Calculated properties

formula; system; theory; remark; result
amorphous Si3N4 with 4.3 NH2 and 4.3 NH per nm²; "reaction Ru(tmm)(CO)3 → Ru(tmm)(CO)2* + CO (Ru(tmm)(CO)3 = tricarbonyl(trimethylenemethane)ruthenium) at a full inhibitor layer of benzenethiol (bound by PhSH + NH2* → C6H5S* + NH3; 3.4 per nm²), 1.16 nm² cell"; HSE06-D3(BJ)//r²SCAN+rVV10; "not checked against measurements; its edge-sharing tetrahedra may be unusually reactive; one patch of a glass that a learned potential made; the slab has a lower form"; "reaction energy (from the separated reactants to the adsorbed products) 2.50 eV; reaction energy (from the separated reactants to the separated products) 2.67 eV"
organosilicate glass (SiCOH) with CH3/Si = 2/3 (Si27C18O45H54 model); reaction Si-O + HBr → Si-Br + H-O of one molecule with one Si-O bond, one representative site, d(Si–O) = 1.62 Å, ∠Si–O–Si = 139°, attacked Si bound to 4 O, leaving O to 2 Si; r²SCAN+rVV10; "this method missed its lab check on reaction energies; the glass is a bond-switching model"; reaction energy (from the free gas and the empty glass, negative if favourable) 0.41 eV
bare Pt(111); etch step ClF3(g) → ClF (on 1 Pt) + 2 F (each on 1 Pt) (ClF3 breaking its Cl-F bond), 1.07 nm² cell; rev-vdW-DF2//r²SCAN+rVV10; "not checked against measurements; its electronic state is in doubt"; reaction energy (from the separated reactants to the product) -2.91 eV
amorphous SiOCN containing 11 atomic percent hydrogen (modeled as Si40O40N18C10H14); reaction Si-N + H2 → Si-H + H-N of one molecule with one Si-N bond, reaction at one 1.75 Å bond selected for a low product state, where the attacked Si has 2 O and 2 N ligands and the departing N binds 3 Si at 125° and 126° to that bond; r²SCAN+rVV10; "this method missed its lab check on reaction energies; the glass is a bond-switching model"; reaction energy (from the free gas and the empty glass, negative if favourable) -0.27 eV
bare Mo(110); "reaction MoO2Cl2 → MoO2Cl* + Cl* at a full inhibitor layer of trimethylamine (bound by NMe3 → C3H8N* + ½ H2; 3.3 per nm²), 1.54 nm² cell"; optB88-vdW//r²SCAN+rVV10; not checked against measurements; reaction energy (from the separated reactants to the adsorbed products) -3.82 eV
non-crystalline Zr2Al2O7; reaction Al-O + H2O → Al-OH + H-O of one molecule with one Al-O bond, one 1.79 Å bond screened for low product energy, nearest neighbours 4 O for the attacked Al and 2 Al plus 1 Zr for the leaving O, whose remaining bonds lie 112° and 135° from this one; r²SCAN on r²SCAN+rVV10 geometries; "the same calculation in r2SCAN+rVV10 missed its lab check on reaction energies; a learned potential made the glass; other bonds change too; the search is unsure in glasses with a metal; the molecule falls apart with no barrier; the attacked bond doesn't fully break"; reaction energy (from the free gas and the empty glass, negative if favourable) -0.60 eV
W(110) (clean surface); "reaction [C5H7O2]* + Mo(cht)(CO)3 → [C5H7O2]Mo(cht)(CO)2* + CO (Mo(cht)(CO)3 = tricarbonyl(cycloheptatriene)molybdenum) at a full inhibitor layer of acetylacetone (enol) (bound by Hacac → C5H7O2* + ½ H2; 2.7 per nm²), 1.48 nm² supercell"; r²SCAN+rVV10; not checked against measurements; reaction energy (from the separated reactants to the separated products) 2.20 eV
elementary step SiH3SiH2SiH2* + * → SiH3SiH2* + SiH2* on Si-terminated TaSi2(10-12); -; RPBE//rev-vdW-DF2; not checked against measurements; reaction energy (each species adsorbed separately) -0.49 eV
hydrogen-terminated Si(001)-2×1 surface, in-plane strain +3.0% (positive = tensile); reaction SiH2(g) + H* → SiH3* (insertion in a surface bond) at a surface Si atom, 2.51 nm² surface cell; r²SCAN+rVV10; "not checked against measurements; a structure isn't fully relaxed"; reaction energy (from the separated reactants to the product) -2.98 eV
bare Ru(0001); "reaction Ru(dmbd)(CO)3 → C9H9O3Ru* + H* (by C-H scission; Ru(dmbd)(CO)3 = tricarbonyl(2,3-dimethylbutadiene)ruthenium) at a full inhibitor layer of bis(dimethylamino)dimethylsilane (bound by SiMe2(NMe2)2 → SiC6H17N2* + ½ H2; 1.9 per nm²), 1.57 nm² cell"; optB88-vdW//r²SCAN+rVV10; "not checked against measurements; the inhibitors move aside, over an unknown barrier"; reaction energy (from the separated reactants to the adsorbed products) 0.05 eV
reaction Ir(acac)* → Ir(CH3C(O)CHC(CH2)O)* + H* on Si-terminated IrSi(011) (axes b < a < c); acac: acetylacetonate; rev-vdW-DF2; this method puts whole depositions too far uphill; reaction energy (each species adsorbed separately) -0.06 eV
Si30C10O55H30 model of organosilicate glass (SiCOH) with a methyl-to-silicon ratio of 1:3; reaction Si-O + NH3 → Si-NH2 + H-O of one molecule with one Si-O bond, one site selected for low final-state energy, d(Si–O) = 1.63 Å, ∠Si–O–Si = 151°, attacked Si with 3 O and 1 C neighbors, leaving O with 2 Si; r²SCAN on r²SCAN+rVV10 geometries; "the same calculation in r2SCAN+rVV10 missed its lab check on reaction energies; the glass is a bond-switching model"; reaction energy (from the free gas and the empty glass, negative if favourable) -0.05 eV
the reaction SiBr3CH3* → SiBr3* + CH3* on Si-terminated tetragonal MoSi2(112); -; optB88-vdW//rev-vdW-DF2; not checked against measurements; reaction energy (each species adsorbed separately) -1.18 eV
clean Si0.5Ge0.5(001)-(2×1) strained to Si (−2.0%); reaction Ge (adatom) + Si (top layer) → Ge (top layer) + Si (adatom) (an adatom's exchange into the top layer), 2.36 nm² surface cell; r²SCAN+rVV10; "not checked against measurements; one random arrangement of the alloy"; reaction energy 0.28 eV
dissociation of adsorbed cyclo[CH2CH2CHCHCH] into adsorbed CpH and H on the Hf/N-terminated HfN(100) surface; -; r²SCAN+rVV10//rev-vdW-DF2; "not checked against measurements; the program warned about an electronic state"; reaction energy (each species adsorbed separately) -0.29 eV
reaction Rh(acac)(CO)2* → Rh(acac)(CO)* + CO* on Al/Rh-terminated RhAl(110); acac: acetylacetonate; r²SCAN+rVV10//rev-vdW-DF2; this method puts whole depositions too far uphill; reaction energy (each species adsorbed separately) -0.69 eV
hydroxylated monoclinic ZrO2(-111), with 4.5 bridging OH per nm²; "reaction Ru(tmm)(CO)3 → Ru(tmm)(CO)2* + CO (Ru(tmm)(CO)3 = tricarbonyl(trimethylenemethane)ruthenium) at a full inhibitor layer of acetic acid (bound by AcOH + OH* → C2H3O2* + H2O; 4.5 per nm²), less one molecule per cell,, 1.33 nm² cell"; HSE06-D3(BJ)//r²SCAN+rVV10; not checked against measurements; "reaction energy (from the separated reactants to the adsorbed products) 0.86 eV; reaction energy (from the separated reactants to the separated products) 1.11 eV"
CH3C(O)CHC(CH)O* → CH3C(O)CHC(C)O* + H* on the Si-terminated CoSi2(111) surface; -; RPBE//rev-vdW-DF2; "not checked against measurements; the surface itself rearranges"; reaction energy (each species adsorbed separately) 0.15 eV
methylated a-SiO2 (SiOCH model) with 2.8 Si-CH3 and 1.4 OH per nm²; "reaction O-H* + Ru(EtCp)(NC4H4) → O-Ru(EtCp)* + pyrrole (Ru(EtCp)(NC4H4) = (ethylcyclopentadienyl)(pyrrolyl)ruthenium) at a full inhibitor layer of bis(dimethylamino)dimethylsilane (bound by SiMe2(NMe2)2 + H* → SiC4H12N* + C2H7N; 0.7 per nm²), 1.45 nm² supercell"; ωB97M-V//r²SCAN+rVV10; "not checked against measurements; one patch of a glass that a learned potential made; the slab may have a lower form"; "reaction energy (from the separated reactants to the adsorbed products) 0.59 eV; reaction energy (from the separated reactants to the separated products) 1.34 eV"
elementary step SiI3N(CH3)2* + * → N(CH3)2* + SiI3* on Si-terminated NbSi2(10-12); -; optB88-vdW//rev-vdW-DF2; not checked against measurements; reaction energy (each species adsorbed separately) -1.25 eV
breakup of surface-bound CHOH into surface-bound COH and H fragments on (021)-oriented, Si-terminated C49 TiSi2 (crystal axes chosen so that a < c < b); -; optB88-vdW//rev-vdW-DF2; not checked against measurements; reaction energy (each species adsorbed separately) 0.03 eV
reaction Ti(CH3C(CH2)CH3)(N(CH3)2)2Cl* → Ti(N(CH3)2)2Cl* + CH3C(CH2)CH3* on Al-terminated γ-TiAl(110); -; RPBE//rev-vdW-DF2; this method puts whole depositions too far uphill; reaction energy (each species adsorbed separately) -1.20 eV
the reaction CH3I* → CH3* + I* on N/Ti-terminated TiN(100); -; r²SCAN+rVV10//rev-vdW-DF2; not checked against measurements; reaction energy (each species adsorbed separately) -1.76 eV
*CH3CH(CH3)NC(CH3)NC(CH2)CH3 → *CH3CH(CH3)NC(CH3)NC(CH)CH3 + *H on the Co/Si-terminated CoSi(100) facet; -; RPBE//rev-vdW-DF2; not checked against measurements; reaction energy (each species adsorbed separately) 1.47 eV